Computed values

r2SCAN+rVV10 run on amorphous Al2O3 (7.2 OH/nm²) after O-H* + RuCp2 → O-Ru(C5H5)* + CpH, reaction Ru(C5H5)* + H2 → RuH* + CpH, 1.11 nm² of surface per supercell (remark: one patch of a glass that a learned potential made; the slab has a lower form) finished: d_TS(H–C) of the bond formed in the reaction = 1.11 Å, d_TS(Ru–H) of the bond formed in the reaction = 1.55 Å, H-H distance at the transition state, for a bond that the reaction breaks = 2.58 Å, lower bound on the imaginary frequency of the transition state = 152 1/cm
transition-state theory on rev-vdW-DF2//r2SCAN+rVV10 run on TiN(111), with a full layer of O in the places of the next N, and H on one O in three, reaction Ru(C6H6)(chd) → Ru(C6H6)* + chd (Ru(C6H6)(chd) = (benzene)(1,3-cyclohexadiene)ruthenium), 0.93 nm² cell, gas at 10 Pa (remark: this method missed its lab check on sticking probabilities; a structure isn't fully relaxed; crowded by its periodic images; its electronic state is in doubt; with estimated vibrations) finished: log10(r_net / s⁻¹) per site at 150 °C, competing reactions neglected = -24.1, log10(r_net / s⁻¹) per site at 250 °C, competing reactions neglected = -19.6, log10(r_net / s⁻¹) per site at 350 °C, competing reactions neglected = -16.5, log10(r_net / s⁻¹) per site at 450 °C, competing reactions neglected = -14.2
r2SCAN+rVV10 run on bare Mo(110), inhibitor layer of pinacolborane (bound by HBpin → BC6H12O2* + ½ H2), 1.54 nm² cell (remark: this method missed its lab check on layers' densities and losses) finished: reaction energy per additional molecule on increasing the coverage from 0 to 0.7 nm⁻² = -1.54 eV
transition-state theory on rev-vdW-DF2//r2SCAN+rVV10 run on W(110) (clean surface), reaction SiH2I2 → SiH2I* + I* at a full inhibitor layer of aniline (bound by aniline → C6H6N* + ½ H2; 2.7 per nm²), less one molecule per cell,, 1.48 nm² supercell, gas pressure 10 Pa (remark: not checked against measurements; an upper limit; with estimated vibrations) finished: lg of the reactive collision probability at the surface at 400 °C = 0.0
r2SCAN+rVV10 run on amorphous SiO2 with 4.1 OH/nm², reaction O-H* + AlH3(NMe3) → O-AlH2(NMe3)* + H2 (AlH3(NMe3) = trihydrido(trimethylamine)aluminium), 1.45 nm² of surface per supercell (remark: one patch of a glass that a learned potential made; the slab has a lower form) finished: H-H separation at the saddle point (bond formed in the reaction) = 1.06 Å, d_TS(Al–O) of the bond formed in the reaction = 2.05 Å, d_TS(O–H) of the bond cleaved in the reaction = 1.19 Å, d_TS(Al–H) of the bond cleaved in the reaction = 1.77 Å, lower bound on the imaginary frequency of the transition state = 896 1/cm, zero-point vibrational energy (ZPVE) correction to the transition-state energy vs separated reactants = -0.01 eV
transition-state theory on r2SCAN+rVV10 run on Ru(0001) (clean surface), reaction Ru(tmm)(CO)3 → C7H5O3Ru* + H* (by C-H scission; Ru(tmm)(CO)3 = tricarbonyl(trimethylenemethane)ruthenium) at a full inhibitor layer of pinacolborane (bound by HBpin → BC6H12O2* + ½ H2; 2.5 per nm²), 1.57 nm² supercell, gas pressure 10 Pa (remark: not checked against measurements; from a constrained structure, not a true saddle; the inhibitors move aside, over an unknown barrier; the top may be a constrained point on the way into the layer; with estimated vibrations) finished: Arrhenius activation energy for reaction from the adsorbed state (250 °C) = 1.65 eV, log10 of the frequency factor for reaction of the adsorbed molecule in s⁻¹ at 250 °C = 12.1, log10 of the rate constant from the adsorbed state in s⁻¹ at 250 °C = -3.9, base-10 logarithm of the reverse rate coefficient in s⁻¹ at 250 °C = 1.7, lg of the reactive collision probability at the surface at 250 °C = -17.7
HSE06-D3(BJ)//r2SCAN+rVV10 run on Cu2O(100) with 5.6 bridging OH per nm² (a model of copper's native oxide), reaction butanal → butanal* (bound by its C and its O, with one of the surface's OH pulled off it and onto the C), 1.43 nm² cell (remark: not checked against measurements) finished: reaction energy to the adsorbed products, relative to the separated reactants = -0.95 eV
transition-state theory on r2SCAN+rVV10 run on clean, unfunctionalized surface of amorphous HfO2, reaction RuCp2 → Ru(C5H5)* + C5H5* (RuCp2 = bis(cyclopentadienyl)ruthenium), 1.19 nm² supercell, gas pressure 10 Pa (remark: this method missed its lab check on sticking probabilities; an approximate top, which may be no true saddle; one patch of a glass that a learned potential made; the product can fall back, so it assumes a further step that takes 1 s) finished: log10(r_net / s⁻¹) per site at 150 °C, competing reactions neglected = -7.7, log10(r_net / s⁻¹) per site at 250 °C, competing reactions neglected = -5.9, log10(r_net / s⁻¹) per site at 350 °C, competing reactions neglected = -6.8, log10(r_net / s⁻¹) per site at 450 °C, competing reactions neglected = -7.7